DFT results

DFT-r2SCAN predicts that a neutral Fe vacancy (V_{Fe}) (site 2 of 6) in Fe₁₄CoNi (space group Cmmm) (32-atom cell) has a density of states within about 0.4 eV of the Fermi level of 0.600 states/eV per atom, a spin polarisation near the Fermi level of -55.21 %, a net spin moment of the cell of 77.92 μB and a largest spin moment on one atom of 2.941 μB.

r2SCAN+rVV10 gives TaCo6Al (space group P-6m2) a density of states within about 0.4 eV of the Fermi level of 0.963 states/eV per atom, a spin polarisation near the Fermi level of -66.96 % and a largest spin moment on one atom of 1.364 μB.